First-principles data

Q: What does PET-OMat-S (machine-learned potential) give for rhombohedral Al4BAs3Sb2 [#160] (at p = 2 GPa) (remark: without LO-TO splitting)?
A: The highest Γ-point phonon frequency is 607 cm-1.

Q: What does TASK give for monoclinic Na2Li2ZrO4 [#12]?
A: The calculated E_gap is 5.04 eV.

Task: estimate the HISS+SOC result for tetragonal Al4GeSb2Te [#121].
Answer: elastic constant C44 44.02 GPa, max. Γ phonon freq. (computed cell) 372.3 cm-1, Hill-averaged Poisson ratio 0.253, isotropic aggregate VP 5.065 km/s, vt (polycrystal) 2.913 km/s and ΘD (elastic) 318.1 K

Q: What does mBEEF give for trigonal V3Ge2Sn [#156] (remark: doubtful)?
A: The N(E) within ~0.4 eV of EF is 0.759 states/eV per atom, the spin polarization around the Fermi energy is 27.44 % and the maximum site-projected spin moment is 2.698 μ_B.